First-principles data

periclase (MgO), N substituting for O (N(O)), spin-polarized, total moment 2 μB at charge state +1 and 1 μB at charge state 0 by hybrid DFT (HSE06) (remark: the carrier changes its orbital on the way; such barriers missed their lab check, and real ones can be far lower) -> Eb,p (classical, CC diagram, q = 0 before capture) 0.00 eV, hole capture barrier from Marcus theory (initial charge state 0) 0.00 eV
monoclinic O2Zr [#14], As substituting for O (As(O)), O site in a shell of 3 Zr, mean radius 2.09 Å, charge states +3 and +2 with net moments of 0 μB and 1 μB respectively, the +3 state being metastable by DFT (r2SCAN) (remark: it has rearranged away from the named sites; one charge is never the lowest (negative U); such barriers missed their lab check, and real ones can be far lower) -> classical activation energy for electron capture at charge +3, from the CC diagram 0.33 eV, Marcus barrier for conduction-band electron capture by the +3 charge state 0.10 eV
wurtzite AlN, P substituting for N (P(N)), spin-polarized, total moment 0 μB at charge state +4 and 1 μB at charge state +3 by DFT (r2SCAN) (remark: it has rearranged away from the named sites; the same atoms are lower as another defect; an unsure charge correction; one vibration describes it poorly; one charge would lose its carrier to a band; such barriers missed their lab check, and real ones can be far lower) -> Eb,p (classical, CC diagram, q = +3 before capture) 1.12 eV
monoclinic HfO2, Sn–Ta defect pair (Sn(Hf)–Ta(Hf)), spin-polarized, total moment 1 μB at charge state -2 and 2 μB at charge state -3 by hybrid DFT (HSE06) (remark: the pair isn't bound at some charges; such barriers missed their lab check, and real ones can be far lower) -> classical activation energy for electron capture at charge -2, from the CC diagram 0.13 eV, Marcus barrier for conduction-band electron capture by the -2 charge state 0.13 eV
sapphire (Al2O3), Nb substituting for Al (Nb(Al)), spin-polarized, total moment 0 μB at charge state +2 and 1 μB at charge state +1 by DFT (r2SCAN) (remark: from an extrapolated curve; such barriers missed their lab check, and real ones can be far lower) -> classical activation energy for electron capture at charge +2, from the CC diagram 2.13 eV
β-Si3N4 [P63/m], C on Si's site next to Ti on Si's site, net spin 0 μB at charge -2 and 1 μB at charge -3, in a metastable form at charge -3 by HISS (remark: the spin is unsure; such barriers missed their lab check, and real ones can be far lower) -> classical activation energy for electron capture at charge -2, from the CC diagram 0.10 eV, Marcus barrier for conduction-band electron capture by the -2 charge state 0.10 eV
bixbyite In2O3 [Ia-3], Mo on In's site next to a vacancy of In, on the In site with 6 O neighbours at a mean 2.19 Å and the In site with 6 O neighbours at a mean 2.19 Å, net spin 0 μB at charge +2 and 1 μB at charge +1, in a metastable form at charge +1 by DFT (r2SCAN) (remark: one charge is never the lowest (negative U); from an extrapolated curve; such barriers missed their lab check, and real ones can be far lower) -> classical activation energy for electron capture at charge +2, from the CC diagram 0.15 eV, Marcus barrier for conduction-band electron capture by the +2 charge state 0.14 eV
tetragonal O3SrTi, Rh substituting for Ti (Rh(Ti)), spin-polarized, total moment 1 μB at charge state 0 and 0 μB at charge state -1 by HISS (remark: depends on the cell's size; may include a distortion of the host itself; from an extrapolated curve; such barriers missed their lab check, and real ones can be far lower) -> Eb,p (classical, CC diagram, q = -1 before capture) 0.12 eV
4H-CSi, Y substituting for Si (Y(Si)), Si(k) site, total magnetization 1 μ_B (q = 0) and 0 μ_B (q = -1) by HISS (remark: from an extrapolated curve; such barriers missed their lab check, and real ones can be far lower) -> Eb,p (classical, CC diagram, q = -1 before capture) 0.15 eV
diamond cubic Si [#227], Pt–C defect pair (Pt(Si)–C(i)), total spin moment of 1 μB in the +1 charge state and 0 μB in the 0 charge state, with a metastable structure in the +1 charge state by hybrid DFT (HSE06) (remark: the same atoms are lower as another defect; the spin is unsure; from an extrapolated curve; such barriers missed their lab check, and real ones can be far lower) -> Eb,p (classical, CC diagram, q = 0 before capture) 0.00 eV
zinc-blende GaAs [F-43m], Si on As's site next to a vacancy of Ga, net spin 1 μB at charge -1 and 0 μB at charge -2 by HISS (remark: one charge is never the lowest (negative U); from an extrapolated curve; such barriers missed their lab check, and real ones can be far lower) -> classical activation energy for electron capture at charge -1, from the CC diagram 0.43 eV
cubic O3Y2, Ti substituting for Y (Ti(Y)), Y site in a shell of 6 O, mean radius 2.28 Å, charge states +2 and +1 with net moments of 1 μB and 0 μB respectively, the +1 state being metastable by DFT (r2SCAN) (remark: one charge would lose its carrier to a band; the host also self-traps holes; from an extrapolated curve; such barriers missed their lab check, and real ones can be far lower) -> Eb,p (classical, CC diagram, q = +1 before capture) 0.40 eV, hole capture barrier from Marcus theory (initial charge state +1) 0.41 eV
zinc-blende GaP [F-43m], Ge on P's site, net spin 1 μB at charge 0 and 0 μB at charge -1 by hybrid DFT (HSE06) (remark: from an extrapolated curve; such barriers missed their lab check, and real ones can be far lower) -> classical activation energy for electron capture at charge 0, from the CC diagram 2.15 eV, Eb,p (classical, CC diagram, q = -1 before capture) 0.03 eV, hole capture barrier from Marcus theory (initial charge state -1) 0.01 eV
beta-Ga2O3, P substituting for O (P(O)), O site in a shell of 3 Ga, mean radius 1.87 Å, charge states +2 and +1 with net moments of 1 μB and 0 μB respectively, the +2 state being metastable by hybrid DFT (HSE06) (remark: one charge is never the lowest (negative U); such barriers missed their lab check, and real ones can be far lower) -> classical activation energy for electron capture at charge +2, from the CC diagram 0.73 eV, Marcus barrier for conduction-band electron capture by the +2 charge state 0.99 eV
HfO4Zr [#7], Ge substituting for Hf (Ge(Hf)), spin-polarized, total moment 1 μB at charge state -1 and 0 μB at charge state -2 by hybrid DFT (HSE06) (remark: one charge is never the lowest (negative U); such barriers missed their lab check, and real ones can be far lower) -> classical activation energy for electron capture at charge -1, from the CC diagram 0.15 eV, Marcus barrier for conduction-band electron capture by the -1 charge state 0.11 eV
wurtzite GaN [P63mc], S on N's site next to interstitial H, net spin 0 μB at charge +2 and 1 μB at charge +1 by DD-r²SCAN (remark: one charge is never the lowest (negative U); the pair isn't bound at some charges; from an extrapolated curve; such barriers missed their lab check, and real ones can be far lower) -> classical activation energy for electron capture at charge +2, from the CC diagram 0.04 eV, Marcus barrier for conduction-band electron capture by the +2 charge state 0.04 eV, hole capture barrier from Marcus theory (initial charge state +1) 1.23 eV
zinc-blende SZn [#216], vacancy on the S sublattice (V(S)), spin-polarized, total moment 0 μB at charge state 0 and 1 μB at charge state -1 by DD-r²SCAN (remark: from an extrapolated curve; such barriers missed their lab check, and real ones can be far lower) -> classical activation energy for electron capture at charge 0, from the CC diagram 0.01 eV, Marcus barrier for conduction-band electron capture by the 0 charge state 0.01 eV, hole capture barrier from Marcus theory (initial charge state -1) 1.71 eV
rutile O2Ti, Mo substituting for Ti (Mo(Ti)), total spin moment of 2 μB in the 0 charge state and 3 μB in the -1 charge state, with a metastable structure in the 0 charge state by DFT (r2SCAN) (remark: the carrier changes its orbital on the way; depends on the cell's size; such barriers missed their lab check, and real ones can be far lower) -> classical activation energy for electron capture at charge 0, from the CC diagram 0.04 eV, Marcus barrier for conduction-band electron capture by the 0 charge state 0.04 eV
α-quartz O2Si [#154], F–vacancy defect pair (F(O)–V(O)), total spin moment of 0 μB in the +3 charge state and 1 μB in the +2 charge state, with a metastable structure in the +3 charge state by DFT (r2SCAN) (remark: one charge is never the lowest (negative U); the pair isn't bound at some charges; an unsure charge correction; the carrier changes its orbital on the way; one vibration describes it poorly; such barriers missed their lab check, and real ones can be far lower) -> Eb,p (classical, CC diagram, q = +2 before capture) 0.70 eV
wurtzite OZn [#186], vanadium substituting for Zn, spin-polarized, total moment 1 μB at charge state +2 and 2 μB at charge state +1 by DD-r²SCAN (remark: from an extrapolated curve; such barriers missed their lab check, and real ones can be far lower) -> classical activation energy for electron capture at charge +2, from the CC diagram 0.06 eV
argutite (GeO2), vacancy on the O sublattice (V(O)), spin-polarized, total moment 1 μB at charge state +1 and 0 μB at charge state 0 by hybrid DFT (HSE06) (remark: one charge is never the lowest (negative U); from an extrapolated curve; such barriers missed their lab check, and real ones can be far lower) -> classical activation energy for electron capture at charge +1, from the CC diagram 0.00 eV